{"compound": "α-Al2O3", "space_group": "R-3c", "system": "Ir_i, charge +2, spin 1/2, about Ci symmetry, nucleus: Al with 6 O at 1.78 to 2.15 Å, 2.29 Å from the atom with the most spin, mean of 2 alike", "method": "DD-PBE0 on HSE06 geometries", "e²qQ/h of ²⁷Al [MHz]": -4.20, "site spin magnetisation (Voronoi-cell integration) [electrons]": -0.004}